[r2SCAN0] Cs₄Al₂O₄(O₂) [No. 5]: calculated E_g^dir = 4.35 eV, theoretical density = 4.45 g/cc, E_hull (compound itself excluded from the hull) = 49 meV/atom
[r2SCAN+rVV10] Rb₇Th₂Se₈ [No. 2]: heat of formation = -1.59 eV/atom
[r2SCAN+D4] TaNbSi₄P₈ [No. 6], (001) face: vacuum work function = 5.45 eV
[DFT-HSE06] ZnAl2Te4 [Pc]: birefringence at 193 nm from the HSE06 band structure = 0.209, real part of the complex refractive index at 193 nm from HSE06 bands = 1.93
[DFT-r2SCAN] NdRhSe₃ [No. 11]: heat of formation = -1.25 eV/atom
[DFT-HSE06] Sr4SnBi4 [P-43n] (remark: without spin-orbit coupling): calculated electronic band gap = 0.52 eV
[ensemble Monte Carlo (on r2SCAN's valleys corrected by HSE06)] TlInGa₂P₄ [No. 82], bands: hse06, direction: fastest, kelvin: 300, field: 100, length: 50: electron mobility parallel to the electric field (Monte Carlo) = 4000 cm²/(V s)
[DFT-HSE06] Zn₂Sn₃O₈ [No. 12]: calculated electronic band gap = 3.13 eV
[HSEsol] LaB₃O₆ [No. 146]: calculated electronic band gap = 7.25 eV
[DFT-r2SCAN] RuCuAl₃ [No. 156]: bulk elastic modulus = 136 GPa
[derived from perturbation theory for the dielectric response (r2SCAN)] Bi₂CdTe₄ [No. 166]: maximum principal refractive index n_max = 4.66, mean Born dynamical charge on Bi = 5.11 e
[DFT-r2SCAN] Be₂Si₈C₉ [No. 115]: heat of formation = -0.27 eV/atom